Calculated properties

Q: What does HSE12 give for the LaY5Al4(110) surface [P4/mmm] (10.0 Å thin film)?
A: The workfunction is 3.26 eV.

Q: What does GGA-PBEsol give for the (110) surface of HfPdCuGa [F-43m] (6.6 Å film)?
A: The theoretical energy gap is 0.00 eV.

Q: What does WC give for AgAl5Se8 [P-42m]?
A: The formation energy is -0.77 eV per atom.

Q: What does HSE12s give for the (110) surface of CdSn4Te5 [I4] (13.9 Å film) (remark: doubtful: this k-mesh is coarse for a metal)?
A: The electron affinity χ is 4.11 eV.